Computed values

AcAmZr2O7 (space group Imma) was studied in DFT-r2SCAN, where its average electron effective mass equals 19.00 m_0.
Within DFT-r2SCAN, K2Be5As4 (space group Cmcm, #63) is found to have an average electron effective mass of 0.47 m_0.
C6H4BrNO2 (space group P21/c) was studied in r²SCAN+rVV10, where its average electron effective mass equals 9.00 m_0.
Within r²SCAN+rVV10, C5H18Cl3N5O3RuS (space group P21) is found to have an average electron effective mass of 11.00 m_0.